Calculated properties

In3GaSe3S (space group No. 6) was studied in LDA (remark: doubtful: it includes the strain energy of another functional's geometry), where its E_f equals -0.5 eV/atom.